Calculated properties

Crystal; Symmetry; Theory; Result
Ag2CdPb; Fm-3m; r²SCAN; "DOS near EF (about ±0.2 eV) 0.305 states/eV per atom; mean magnitude of the group velocity on the Fermi surface 12.48 10⁵ m/s"
ScInAlN3; P3m1; optB88-vdW; "modulus of rigidity (Hill average) 118.3 GPa; polycrystalline Young's modulus (Hill) 294.9 GPa; elastic stiffness coefficient c11 375.9 GPa; elastic stiffness coefficient c12 120.9 GPa; elastic stiffness coefficient c13 84.16 GPa"